Computed values

compound	space group	system	method	ionization energy [eV]	observed
zinc-blende Si₀.₅Ge₀.₅	F-43m, cubic	(110) surface plane, H-capped slab of thickness 5.9 Å	HSE06@PBE	5.07	-
ordered Mg₀.₅Hg₀.₅Se	R3m, rhombohedral	(11-20) surface plane, t_film = 6.4 Å	r2SCAN	5.86	-
In₃GaAlAs₅	R3m, rhombohedral	(11-20) surface plane, t_film = 6.3 Å	PBE	4.93	-
ordered Al₀.₅Ga₀.₅As	Cm, monoclinic	(010) surface plane, t_film = 17.9 Å	HSE06@PBE	5.45	-
zinc-blende GaN	F-43m, cubic	(110) surface plane, t_film = 11.1 Å	PBEsol	5.82	GaN (P63mc): ionisation energy = 7.5 eV (p-type; sum of electron affinity and band gap)
ordered PbSe₀.₅Te₀.₅	R-3m, rhombohedral	(11-20) surface plane, t_film = 8.8 Å	LDA	4.91	-
AuGaTe₂	P3m1, trigonal	(11-20) surface plane, t_film = 8.8 Å	PBE+D3(BJ)	5.00	-
WMo2S4Te2	-	sheet	rSCAN	5.41	-
Al5GaN6	P31m	(10-10) surface, 4.7 Å film	HSE06@PBE	6.28	-
rhombohedral perovskite BiAlO₃	-	(11-20) surface plane, t_film = 8.1 Å	PBEsol	5.35	-
InGa₅As₆	Cm, monoclinic	(010) surface plane, t_film = 18.6 Å	LDA	5.08	-
In₂AlSb₃	P3m1, trigonal	(11-20) surface plane, t_film = 9.1 Å	PBE0@PBE	5.31	-